Calculated properties

At the DFT-r2SCAN level, rhombohedral Li3BO in R-3m shows a V/N of 8.9 Å^3/atom.

At the DFT-r2SCAN level, the (1 1 0) face of cubic LuB12 (lutetium dodecaboride) in Fm-3m shows a specific surface energy of 2.67 J/m².

According to r²SCAN+rVV10, monoclinic SnZn2HgK2Te6 in C2/c has a bulk modulus B0 of 24 GPa.

At the r²SCAN+rVV10 level, orthorhombic Mn3TlRbTe4 in Pbam (temperature: 300) (remark: without scattering by spins) shows a lattice contribution to the thermal conductivity at room temperature, maximized over direction (Boltzmann equation, r2SCAN functional) of 0.38 W m-1 K-1, a lattice contribution to the thermal conductivity at room temperature (directional average, single isotope per element, r2SCAN + BTE) of 0.33 W m-1 K-1, a κL along a at room temperature (BTE, r2SCAN) of 0.38 W m-1 K-1, a lattice thermal conductivity along the b axis at room temperature (BTE, r2SCAN) of 0.38 W m-1 K-1 and a phonon thermal conductivity along the c axis at room temperature from r2SCAN Boltzmann transport calculations of 0.21 W m-1 K-1.

At the perturbation theory (r²SCAN) level, rhombohedral PdBr2 (palladium(II) bromide) in R-3 shows an ion-clamped dielectric constant passed to AMSET of 6.4.

At the r²SCAN+rVV10 level, the (010) surface of wurtzite-derived Mg2SbN3 in Cmc21 shows a specific surface energy of 1.69 J/m².

At the revTPSS level, MgCd in Pmma shows a magnetization M of 0.00 μ_B/atom.

According to r²SCAN, with independent particles, Hf2TiPt3Zn3 in Cmcm has a film k at 193 nm of 2.38, a n (film, λ = 193 nm) of 1.86 and a thickness for OD 3 at 193 nm of 45 nm.